DFT results

Calculations on a sheet of Al2SeS in P63mc (1 layer) with DFT-LDA yield a directionally averaged hole effective mass (harmonic mean) of 2.451 m_e.